First-principles data

Calculations on NiRuSi (space group Pnma) with vdW-DF-C09 yield a volume per atom of 11.9 A^3/atom.
Calculations on Pt2TiScCa (space group I-4m2) with HSE yield a D(E) averaged from about 0.4 eV below to about 0.4 eV above EF of 0.608 states/eV per atom.